CoPtNi3Al3 (P4mm), (110) face, 6.0 Å film
functional: r²SCAN
density of states within about 0.2 eV of the Fermi level: 0.728 states/eV per atom

TiVO4 (P2_1/m)
functional: PBEsol
lowest optical phonon at the zone centre (negative if imaginary): 32.49 cm⁻¹

InGa3Al2As6 (Pm), neutral As vacancy (site 2 of 6), 48-atom cell
functional: HSE06
calculated widest gap near the Fermi level: 0.915 eV
calculated gap between filled and empty levels: 0.000 eV

SrGaN (P4/nmm)
functional: PET-OMAD-S (machine-learned potential)
shear modulus (Hill average): 38.72 GPa
Young's modulus (Hill average): 97.76 GPa
elastic constant C11: 107.2 GPa
elastic constant C12: 53.17 GPa
elastic constant C13: 29.52 GPa
elastic constant C33: 185.4 GPa